DFT results

Task: estimate the HSE06 ΔSCF on r2SCAN+rVV10 geometries result for a C atom (in C4H12NO3Si; bonded to 3 H and Si) of the adsorbed product of the step O-SiMe2(NMe2)* + O3 → O-SiMe(NMe2)(OOOMe)* (earlier: SiMe2(NMe2)2 binds at O-H and loses NMe2 as HNMe2) on α-cristobalite SiO2(101) with 4.9 Q³ silanols/nm² (coverage 0.61 per nm²) (remark: its lab check passed, but had no case like this; the product may have lower forms).
Answer: C 1s BE (vs. E_vac of the adsorbate-free surface, one-point calibration to experiment) 289.89 eV

Task: estimate the DFT (r2SCAN) result for an O atom (bonded to 1 In and 2 Ga; 2.80 Å from the defect) at an O vacancy holding two H (charge 0; as two H on metals; the missing O was bonded to 2 In and 1 Ga; nearest metals Ga at 1.8 Å, In at 2.1 Å, In at 2.5 Å, Ga at 3.0 Å and Zn at 3.0 Å) in amorphous oxide with a metal composition of In:Ga:Zn = 2:3:1 (remark: such values missed their lab check; a learned potential made the glass).
Answer: nuclear quadrupole coupling constant C_Q of ¹⁷O 5.80 MHz and quadrupolar asymmetry parameter ηQ 0.18

Task: estimate the RPBE//rev-vdW-DF2 result for the reaction SiHCl3* → SiHCl2* + Cl* on Si-terminated NiSi2(111) precovered with 1.7 PF3 per nm² (1.15 nm² cell) (remark: DFT didn't follow the whole path; the reactant is unbound in this method, so this means little).
Answer: reaction barrier measured from the adsorbed reactant 0.75 eV

Task: estimate the harmonic transition-state theory on optB88-vdW//rev-vdW-DF2 result for the reaction MoH2Cp2* + O* → MoH2(Cp)* + cyclo[CH(O)CHCHCHCH]* on Mo(110) precovered with 6.8 O per nm² (1.75 nm² cell) (remark: the same calculation in rev-vdW-DF2 missed its lab check on clean surfaces' barriers; an adsorbate's ring lies on the surface, and has nearly left its metal; the barrier may be far too high, as the path may not begin at the reactant's lowest pose; the barrier may be too low, as DFT didn't follow the whole path; DFT didn't follow the whole path; may be too fast, as any rise to the separated fragments isn't counted).
Answer: log10 of the forward rate constant in s⁻¹ at 200 °C, per site at unit coverages -5.6, log10 of the forward rate constant in s⁻¹ at 300 °C, per site at unit coverages -2.4 and log10 of the forward rate constant in s⁻¹ at 400 °C, per site at unit coverages -0.1

Q: What does r2SCAN-D4//ωB97X-D3(BJ) give for the gas-phase silylation Hf(N(CH3)2)3Cp + SiH4 → Hf(N(CH3)2)3(SiH3) + CpH (remark: not checked against measurements)?
A: The ΔH_rxn at 298 K is 158.6 kJ/mol.

Q: What does DFT (r2SCAN) give for vanadium diffusing by the vacancy mechanism in Mo3Al (No. 223) (on Mo's site, paired with a vacancy of Mo) (remark: not checked against measurements)?
A: The Eb(solute–vacancy), with Eb > 0 for attraction is -0.02 eV.

Task: estimate the rev-vdW-DF2 on r2SCAN+rVV10 geometries result for the reaction Si-O + H2S → Si-SH + H-O of one molecule with one Si-O bond in organosilicate glass (SiCOH) with CH3/Si = 1/3 (Si30C10O55H30 model) (mean over 3 typical bonds) (remark: the same calculation in r2SCAN+rVV10 missed its lab check on reaction energies; the glass is a bond-switching model; at some sites the attacked bond doesn't fully break).
Answer: energy of the product minus that of the free molecule plus the empty glass 1.30 eV

Q: What does r2SCAN ΔSCF on r2SCAN+rVV10 geometries give for a C atom (bonded to H and 2 C, and to 2 Ta of the surface) of intact adsorbed acetylacetone (enol) on bare Ta(110) surface (coverage 0.81 per nm²) (remark: its lab check passed, but had no case like this)?
A: The C 1s core-level binding energy (CLBE, Fermi-level reference, aligned to one measured peak) is 284.22 eV.

Q: What does PBEsol on HSE06 geometries give for the Be–Ca complex (Be_Ga–Ca_Ga) in monoclinic Ga2O3 (charge -1, spin 1/2, on the Ga site with 4 O at a mean 1.84 Å and the Ga site with 6 O at a mean 2.00 Å, about C1 symmetry, nucleus: O with 3 Ga at 1.84 to 1.95 Å, 2.76 Å from the atom with the most spin)?
A: The ¹⁷O Fermi contact term is -0.75 MHz, the A_dip(¹⁷O) (A∥ = A_iso + 2A_dip) is -3.63 MHz, the ¹⁷O quadrupole coupling constant is 6.73 MHz and the ∫(ρ↑ − ρ↓) dV over the atom's Voronoi cell is 0.020 electrons.

Task: estimate the optB88-vdW//rev-vdW-DF2 result for the reaction Si3H8* → SiH3SiHSiH3* + H* on Si-terminated IrSi(011) (axes b < a < c) precovered with 4.4 PF3 per nm² (1.57 nm² cell) (remark: the same calculation in rev-vdW-DF2 missed its lab check on clean surfaces' barriers).
Answer: reaction barrier measured from the adsorbed reactant 1.31 eV and TS energy vs. gas-phase reactant 0.74 eV

Q: What does r2SCAN on HSE06 geometries give for the W–vacancy complex (W_Hf–Va_O) in monoclinic HfO2 (charge -2, spin 1, on the O site with 3 Hf at a mean 2.08 Å, about C1 symmetry, nucleus: W with 4 O at 2.06 to 2.18 Å and 2 Hf at 2.75 to 2.77 Å, part of the defect and with the most spin) (remark: transition-metal guests' couplings missed their lab check; the ground state is unsure; the orbital term is left out, and may be large; the isotropic part lacks core polarization; in a test radical the isotropic part was over 25% off the all-electron value)?
A: The anisotropic ¹⁸³W hyperfine coupling constant b (A∥ = a + 2b) is 10.6 MHz.

Task: estimate the DD-PBE0 on HSE06 geometries result for Ag at the Zr position in monoclinic ZrO2 (No. 14) (charge +2, spin 1/2, about C1 symmetry, nucleus: Zr with 7 O at 2.03 to 2.28 Å, 2.17 Å from the atom with the most spin) (remark: a lower, rearranged state exists; the isotropic part lacks core polarization).
Answer: ⁹¹Zr dipolar hyperfine term T (A∥ = a_iso + 2T) -0.41 MHz

Q: What does LAK ΔSCF on r2SCAN geometries give for a hydroxyl's O at interstitial H (charge +1) in amorphous oxide with a metal composition of In:Ga:Zn = 1:4:1 (remark: a learned potential made the glass; some sites include a lasting rearrangement of the glass)?
A: The 1σ of the O 1s CLS (N = 32 sites) is 0.37 eV.

Q: What does PBE0-D3(BJ)/SMD//B3LYP-D4 give for the aqueous cleavage of the Si-Si bond of SiH(OSiH3)(SiH3)-SiH3 (a cluster model of silicon's native oxide) by HF2⁻ with NH4⁺ (3 further explicit waters, etchant at 1 mol/L, its parts already together, associative path) (remark: this method missed its lab check)?
A: The ΔG of the reactant complex vs. separated reactants (25 °C) is 34.1 kJ/mol, the ΔG_TS1 vs. isolated reactants (Si–F bond making plus 2 H transfers, T = 25 °C) is 48.5 kJ/mol, the free energy of intermediate 1 (adduct) at 25 °C with respect to the separated reactants is 43.6 kJ/mol, the relative Gibbs energy of TS2 (Si-Si cleavage, 25 °C, separated reactants = 0) is 86.5 kJ/mol, the Gibbs free energy change at 25 °C from the separated reactants to the second intermediate, with the bond broken and a new group bonded to the central atom is 79.4 kJ/mol and the G(TS3) − G(separated reactants) at 25 °C for forming the Si–F bond with 3 H transfers is 84.2 kJ/mol.

Q: What does PBEsol ΔSCF on HSE06 geometries give for an O atom (bonded to 3 Al at 1.78 to 1.83 Å; 2.6 Å from the defect's centre; 2.3 Å into the amorphous Al2O3 from the interface) at an O vacancy (charge 0; at the interface) in a stack of Hf0.5Zr0.5O2 (orthorhombic, (100) orientation) on Al2O3 (amorphous) (remark: atoms' shifts narrowly missed their lab check; one small model of the interface; the alloy is an ordered stand-in)?
A: The ΔEB(O 1s) relative to the same atom in the defect-free system is -0.04 eV, the initial-state O 1s binding energy shift relative to the same atom in the defect-free structure is 0.25 eV and the final-state (screening) contribution to the O 1s binding energy shift relative to the same atom in the defect-free structure is -0.29 eV.

Task: estimate the r2SCAN+rVV10//rev-vdW-DF2 result for SiHCH2CHCH2(a) → CH2CHCH2(a) + SiH(a), CoSi2(110), Co/Si termination (remark: not checked against measurements; the surface itself rearranges).
Answer: energy of reaction with all species adsorbed separately -0.27 eV